We ran r2SCAN on Au-site Se at the (111) ISF in gold (Au) (#225) (remark: not checked against measurements; a lower structure may be missing) and found that its E_seg at the site nearest the fault plane, negative for binding is -0.104 eV. When the reaction Hf(NEtMe)4 → C12H31HfN4* + H* (by C-H scission; Hf(NEtMe)4 = tetrakis(ethylmethylamido)hafnium) at a full inhibitor layer of acetylacetone (enol) (bound by Hacac → C5H7O2* + ½ H2; 2.7 per nm²), less one molecule per cell, on clean tungsten (110) surface (surface cell area 1.48 nm², p = 10 Pa) is calculated with transition-state theory on r2SCAN+rVV10 (remark: not checked against measurements; an unconfirmed saddle; with estimated vibrations), the Ea(from adsorbed state, 250 °C) in the Arrhenius rate law is 0.39 eV, the log10 of the forward prefactor in s⁻¹ at 250 °C, with the adsorbed state as the initial state is 9.4, the log10 of the first-order rate constant for reaction of the adsorbed species, in s⁻¹, at 250 °C is 5.7 and the log10 of the reaction probability at 250 °C is -5.5. When intact adsorbed HfBr4 on (2×1)-reconstructed Si(100) surface with one Si–OH and one Si–H per dimer, all Si–OH on the same side of the row (adsorbed at a surface density of 0.85 × 10¹⁴ per cm²) is calculated with r2SCAN on r2SCAN+rVV10 geometries, the ΔE_vac relative to the adsorbate-free surface is 0.89 eV. We ran r2SCAN+rVV10 on an inhibitor layer of pivalic acid (bound by tBuCOOH + OH* → C5H9O2* + H2O) on a-SiO2 slab with 4.1 surface OH per nm² (cell footprint 1.45 nm²) (remark: this method missed its lab check on layers' densities and losses; one patch of a glass that a learned potential made; the slab has a lower form) and found that its saturation packing density, limited by available sites or by a loss of over 0.7 eV in energy gain relative to the first molecule is 2.8 molecules per nm². When a La(B) center in zinc-blende boron phosphide (#216) is calculated with r2SCAN with HSE06 band edges, the highest stable charge q is 1 e and the lowest stable net charge is 0.00 e. When a Fe(In) center in cubic indium(III) oxide (at the In site with 6 O neighbors (average distance 2.18 Å), spin moment 3 μB in the +2 charge state and 4 μB in the +1 charge state, with the +1 charge state in a metastable structure) is calculated with HSE06 (remark: a lower electronic state was found; the host also self-traps holes; such energies were too low in their lab check), the Franck-Condon photoionization energy for hole release from charge +2 is 1.48 eV. When an inhibitor layer of benzenethiol (bound by PhSH + NH2* → C6H5S* + NH3) on amorphous Si3N4 film surface with NH2 and NH site densities of 4.3 and 4.3 nm⁻², respectively (cell footprint 1.16 nm²) is calculated with ωB97M-V//r2SCAN+rVV10 (remark: r2SCAN+rVV10 missed its lab check on layers' densities and losses; one patch of a glass that a learned potential made; the slab has a lower form; this layer may not form), the reaction energy per newly adsorbed molecule as the surface density rises from 0 to 0.9 molecules/nm² is -0.49 eV, the reaction energy per newly adsorbed molecule as the surface density rises from 0.9 to 1.7 molecules/nm² is -0.47 eV, the reaction energy per newly adsorbed molecule as the surface density rises from 1.7 to 2.6 molecules/nm² is -0.39 eV, the reaction energy per newly adsorbed molecule as the surface density rises from 2.6 to 3.4 molecules/nm² is 0.02 eV and the reaction energy per newly adsorbed molecule as the surface density rises from 3.4 to 4.3 molecules/nm² is 0.85 eV. We ran scalar-relativistic r2SCAN on an isolated pair of neutral Kr and Mo atoms (lowest electronic state found, positive if the Mo end is positive) and found that its dipole at 2.2 Å internuclear separation is -3.80 D, its dipole at 2.4 Å internuclear separation is -3.24 D, its dipole at 2.6 Å internuclear separation is -2.65 D, its dipole at 2.8 Å internuclear separation is -2.09 D, its dipole at 3 Å internuclear separation is -1.59 D and its dipole at 3.25 Å internuclear separation is -1.08 D. When bis(cyclopentadienyl)ruthenium adsorbed on F/TiN(111) (1 ML, adsorbed at the next-layer N sites) (cell footprint 0.93 nm²) is calculated with transition-state theory on r2SCAN+rVV10 (remark: not checked against measurements), the Arrhenius activation energy for molecular desorption (250 °C) is 0.38 eV, the log10 of the desorption prefactor of the molecularly adsorbed species in s⁻¹ at 250 °C is 16.0, the log10 of the molecular desorption rate constant in s⁻¹ at 150 °C is 11.4, the log10 of the molecular desorption rate constant in s⁻¹ at 250 °C is 12.3 and the log10 of the molecular desorption rate constant in s⁻¹ at 350 °C is 12.9. We ran ωB97X-D3(BJ) on the reactant complex of the gas-phase reaction Ru(cymene) + Si(NH2)4 → RuH(NHSi(NH2)3)(cymene) (triplet; second reactant: a molecular model of an amino group; surface modeled: silicon nitride; cymene: p-cymene) and found that its total Hirshfeld charge of the reactant 1 fragment is -0.10 e and its integrated spin density on the atoms of reactant 1 is 1.91. When the reaction [C6H6N]* + MoCl5 → Cl* + [C6H6N]MoCl4 at a full inhibitor layer of aniline (bound by aniline → C6H6N* + H*; 4.5 per nm²) on bare C54-TiSi2(001) (1.57 nm² cell, gas at 10 Pa) is calculated with transition-state theory on r2SCAN+rVV10 (remark: not checked against measurements; from a constrained structure, not a true saddle; the adsorbed precursor is ionized, so this holds only at about one per cell; the slab has a lower form; with estimated vibrations), the Ea(from adsorbed state, 400 °C) in the Arrhenius rate law is 1.72 eV, the log10 of the forward prefactor in s⁻¹ at 400 °C, with the adsorbed state as the initial state is 12.6 and the log10 of the first-order rate constant for reaction of the adsorbed species, in s⁻¹, at 400 °C is -0.2. We ran ωB97M-V/SMD//B3LYP-D4 with 12 explicit outer waters on the uncharged aqueous species [Zn(HO2)(OH)(H2O)3] (trigonal bipyramidal, singlet, ligand bound by 1 O, protonated at O; ligand, in any protonation state: peroxide) and found that its Σq_IAO(outer H2O) is -0.06 e. When TiCl4 adsorbed on a full inhibitor layer of butanethiol (bound by BuSH → C4H9S* + ½ H2; 5.7 per nm²) on clean ruthenium (0001) surface (surface cell area 1.57 nm², p = 10 Pa) is calculated with transition-state theory on rev-vdW-DF2//r2SCAN+rVV10 (remark: not checked against measurements; with estimated vibrations), the log10 θeq of the intact molecule at 250 °C, neglecting reactions is -7.4. When the gas-phase dissociative ionization e⁻ + GeH3(NH2) → GeH2(NH2)⁺ + H + 2 e⁻ is calculated with ωB97M-V//ωB97X-D3(BJ) (remark: not checked against measurements), the reaction threshold energy from thermochemistry at 0 K is 10.21 eV. We ran DD-PBE0 on HSE06 geometries on the V(O)–Al(Hf) complex in ordered Hf0.5Zr0.5O2 (#7) (polar orthorhombic phase, Hf and Zr in alternate (001) planes, charge 0, spin 1/2, on the O site with 2 Hf and 2 Zr at a mean 2.19 Å, about C1 symmetry, nucleus: Zr with 6 O at 2.03 to 2.26 Å, 3.52 Å from the atom with the most spin) (remark: not checked against measurements) and found that its ⁹¹Zr quadrupole coupling constant CQ is -52.4 MHz. We ran r2SCAN on the growth-type intrinsic stacking fault (I1) on (0001) in gallium nitride (GaN) (#186) (εzz = +3% (z ∥ plane normal), enthalpy at the corresponding fixed σzz, repeat distance 51 Å) (remark: not checked against measurements) and found that its calculated bandgap narrowing is 0.017 eV, its valence band maximum relative to that of the perfect crystal is 0.007 eV and its conduction band minimum relative to that of the pristine bulk is -0.009 eV.